First-principles data

Crystal; Space group; System; Theory; Remark; Result
Ag2Au3Zn3; Immm; (114) surface; r2SCAN meta-GGA; -; surface energy 0.9 J/m2
In4SnS4; Pa-3; (111) surface; r2SCAN meta-GGA; perhaps lowered by a distortion; surface energy 0.6 J/m2
GePo2O6; #14; -; Boltzmann equation in r2SCAN; -; "share of the lattice thermal conductivity that is tunnelling between modes at 300 K by the Boltzmann equation in r2SCAN 5.61 %; ratio of the best direction's lattice thermal conductivity to the worst's at 300 K by the Boltzmann equation in r2SCAN 2.55; lattice thermal conductivity in its worst direction at 300 K by the Boltzmann equation in r2SCAN 2.87 W/(m K); mean width of the phonons, as a share of their frequency, at 300 K by the Boltzmann equation in r2SCAN 1.66 %; mean lattice thermal conductivity in r2SCAN at 300 K 4.53 W/(m K)"
CeSn3; #221; -; r2SCAN meta-GGA; -; "density 7.75 g/cm³; energy above competing phases -7 meV/atom; cohesive energy 3.97 eV/atom; states at Fermi level 0.76 per eV per atom"
Zn2VO4; #74; -; r2SCAN+U; -; net magnetic moment 0.0 μB/atom
Hg2CdTe2S; #36; temperature: 300; HSE06 hybrid DFT; -; lattice thermal conductivity along c at 300 K by the Boltzmann equation in HSE06 1.09 W/(m K)
ScPd; Fm-3m; -; r2SCAN meta-GGA; -; bulk modulus 96 GPa
Ni2B; I4/mcm; -; r2SCAN+rVV10; -; net magnetic moment 0.0 μB/atom
Ag2InGaS4; #121; temperature: 300, mass of: S, mass: 79.0; Boltzmann equation in r2SCAN, with S's mass set to 79; -; "mean lattice thermal conductivity at 300 K by the Boltzmann equation in r2SCAN, with one element's mass changed 1.06 W/(m K); lattice thermal conductivity in its best direction at 300 K by the Boltzmann equation in r2SCAN, with one element's mass changed 1.20 W/(m K); lattice thermal conductivity in its worst direction at 300 K by the Boltzmann equation in r2SCAN, with one element's mass changed 0.77 W/(m K); ratio of the best direction's lattice thermal conductivity to the worst's at 300 K by the Boltzmann equation in r2SCAN, with one element's mass changed 1.56; mean lattice thermal conductivity with one isotope of each element at 300 K by the Boltzmann equation in r2SCAN, with one element's mass changed 1.06 W/(m K); mean width of the phonons, as a share of their frequency, at 300 K by the Boltzmann equation in r2SCAN, with one element's mass changed 6.15 %"
Zr8C5; R-3m; -; linear response in r2SCAN; -; electron-phonon coupling λ 0.22
HfNbCu; #129; -; r2SCAN meta-GGA; -; net magnetic moment 0.0 μB/atom
K5NaNi5(P2O7)4; #1; -; r2SCAN+U; -; formation energy -2.3 eV/atom